CaF2 (P-62m, No. 189) by GGA-PBEsol -> total (electronic + ionic) dielectric constant 14.4 [expt.: CaF2 (phase not stated): static permittivity 6.8 (single crystal, 303 K, as-cleaved, at 100 Hz and 1 MHz)]
PbAuNaSe2 (P2/c, No. 13) by GGA-PBEsol -> total (electronic + ionic) dielectric constant 19.2
OsCa2O6 (P-3, No. 147) by r2SCAN+D3(BJ) -> total (electronic + ionic) dielectric constant 29.6
In2Cd5S8 (I-4m2, No. 119) by r²SCAN -> total (electronic + ionic) dielectric constant 9.4
Zr2Na4Se3S3 (Cm, No. 8) by r²SCAN -> total (electronic + ionic) dielectric constant 18.7
NbLiO2 (P6_3/mmc, No. 194), +2% biaxial strain in the (10-10) plane by SOGGA -> total (electronic + ionic) dielectric constant 15.7
CaBaC4N4S4 (C2, No. 5) by GGA-PBEsol -> total (electronic + ionic) dielectric constant 8.3
Al2CN2O2 (P63/mmc) by GGA-PBEsol -> total (electronic + ionic) dielectric constant 9.0
Ta2BiInO8 (P-1, No. 2) by GGA-PBEsol -> total (electronic + ionic) dielectric constant 38.5
Ga2Zn3Se6 (R3, No. 146), +2% uniaxial strain along [0001], other dimensions held by r²SCAN -> total (electronic + ionic) dielectric constant 9.9
SiGe2 (C222_1, No. 20) by r²SCAN -> total (electronic + ionic) dielectric constant 22.8
ordered Ga0.5Al0.5P (C2/m, No. 12) by GGA-PBEsol (remark: doubtful) -> total (electronic + ionic) dielectric constant 13.2
Ca2SnGeSe4 (P2/m), -2.25% biaxial strain in the (001) plane, other dimensions held by GGA-PBEsol (remark: doubtful) -> total (electronic + ionic) dielectric constant 37.6
Al3InS6 (Cm), +3% biaxial strain in the (001) plane by GGA-PBEsol -> total (electronic + ionic) dielectric constant 7.1
BiInBa2O6 (R-3, No. 148) by r²SCAN (remark: doubtful) -> total (electronic + ionic) dielectric constant 21.4
CsBe4P3 (P4/mmm), -1% uniaxial strain along [100] by GGA-PBEsol (remark: doubtful) -> total (electronic + ionic) dielectric constant 15.1